{"formula": "tetragonal AlTaS4", "sg": "I41md, No. 109", "xc": "DFT (LDA)", "remark": "doubtful: it includes the strain energy of another functional's geometry", "E_f [eV/atom]": -1.0}
{"formula": "monoclinic chromium difluoride", "sg": "P21/c, No. 14", "case": "ε = +2.25% along [100], all other strain components zero", "xc": "SevenNet-0+D3(BJ) (machine-learned potential)", "remark": "doubtful: it relaxed to a cell whose proportions differ from the given one's by over 8%", "strain energy per atom [meV atom⁻¹]": 1.059, "uniaxial stress σ (positive in tension) [GPa]": 1.083}